First-principles data

Ag2Mn3O8 in C2/m, element: H / the filling of voids (r2SCAN+U), in part estimated by learned potentials / energy above the convex hull of competing phases when fully loaded with hydrogen: 9 meV per atom